First-principles data

Calculations on Rb2ScCl5 (P4/mmm) (on the lattice of Cs2ScCl5) with PBEsol yield an average high-frequency dielectric constant of 2.580, a n∞ (orientational average) of 1.606 and a birefringence (ne − no) of 0.058.

With r²SCAN+D3(BJ)-ATM, we obtain for GaNbO4 (#12) (remark: doubtful: it includes the strain energy of another functional's geometry) a formation energy of -2.58 eV per atom.

Calculations on AgGaGeSe4 (I-4) (+2.4% uniaxial strain along [100], other dimensions held) with PET-OMat-S (machine-learned potential) yield an E_strained − E_unstrained of 1.993 meV atom⁻¹ and an applied uniaxial stress (σ > 0 for tension) of 0.968 GPa.

With r2SCAN, we obtain for LiAgCu (#156) an electron-phonon resistivity at 300 K of 7.2 μΩ·cm.